Crystal  Symmetry  Method  Total magnetic moment per atom [μB/atom]
CoGa3  P42/mnm  r2SCAN+rVV10  0.0
CsCl-type LuPd  No. 221  r2SCANh  0.0